Computed values

Task: estimate the PBE0-D3(BJ)//ωB97X-D3(BJ) result for the gas-phase reaction Cu(dmap)2 + H → Cu(CH3N(CH3)CHCH(CH3)O)(dmap) + H2 (dmap: 1-dimethylamino-2-propoxide) (remark: the same calculation in ωB97M-V missed its lab check on transition metals' reaction enthalpies).
Answer: reaction enthalpy at 298 K -77.0 kJ/mol

Task: estimate the ωB97M-V//PBE0-D3(BJ) result for the gas-phase reaction CH3CH(CH3)OH → CH3C(CH3)OH + H (remark: not checked against measurements).
Answer: reaction enthalpy at 298 K 389.1 kJ/mol

Task: estimate the PBE0-D3(BJ) result for the gas-phase reaction GaMe2(OEt) → GaMe2(OH) + C2H4 (remark: not checked against measurements).
Answer: reaction enthalpy at 298 K 66.0 kJ/mol and reaction entropy at 298 K and 1 bar 156 J/(mol K)

Task: estimate the r2SCAN+rVV10//PBE0-D3(BJ) result for the gas-phase reaction SiI3N(CH3)2 → SiI2N(CH3)2 + I.
Answer: reaction enthalpy at 298 K 268.7 kJ/mol

Q: What does PBE0-D3(BJ) give for the gas-phase reaction BH2(vinyl) → BH3 + C2H2 (remark: not checked against measurements)?
A: The reaction enthalpy at 298 K is 230.2 kJ/mol and the reaction entropy at 298 K and 1 bar is 123 J/(mol K).

Q: What does PW6B95-D3(BJ)//ωB97X-D3(BJ) give for the gas-phase insertion GeH4 + GeH2 → GeH3GeH3?
A: The reaction enthalpy at 298 K is -184.6 kJ/mol.

Q: What does r2SCAN-D4//ωB97X-D3(BJ) give for the gas-phase reaction Pt(CH2CHCH2)2 + HCl → Pt(CH2CHCH2)Cl + CH3CHCH2 (remark: the same calculation in ωB97M-V missed its lab check on transition metals' reaction enthalpies)?
A: The reaction enthalpy at 298 K is -23.0 kJ/mol.

Task: estimate the PBE0-D3(BJ)//ωB97X-D3(BJ) result for the gas-phase reaction CH3C(O)OH + Si(CH3)(OSiH3)3 → CH4 + Si(OSiH3)3(OC(O)(CH3)) (second reactant: a molecular model of a methyl; surface modeled: a low-k organosilicate) (remark: not checked against measurements).
Answer: reaction enthalpy at 298 K -98.2 kJ/mol

Q: What does rev-vdW-DF2//PBE0-D3(BJ) give for the gas-phase reaction Ir(EtCp)(cod) → Ir(cyclo[C(CH2)CHCHCHCH])(cod) + CH3 (cod: 1,5-cyclooctadiene) (remark: not checked against measurements)?
A: The reaction enthalpy at 298 K is 316.5 kJ/mol.

Task: estimate the r2SCAN-D4//ωB97X-D3(BJ) result for the gas-phase reaction CH3C(O)OH + Si(NH2)(OSiH3)3 → NH3 + Si(OSiH3)3(OC(O)(CH3)) (second reactant: a molecular model of an amino group on oxide; surface modeled: silicon oxynitride) (remark: not checked against measurements).
Answer: reaction enthalpy at 298 K -45.5 kJ/mol

Task: estimate the RPBE//PBE0-D3(BJ) result for the gas-phase reaction Al(N(CH3)2)(C2H5)2 → Al(C2H5)2 + N(CH3)2 (remark: not checked against measurements).
Answer: reaction enthalpy at 298 K 327.3 kJ/mol

Task: estimate the CCSD(T)//ωB97X-D3(BJ) result for the homogeneous gas reaction Al(C2H5)3 + OH → Al(C2H4)(C2H5)2 + H2O (abstraction route).
Answer: reaction enthalpy at 298 K -132.4 kJ/mol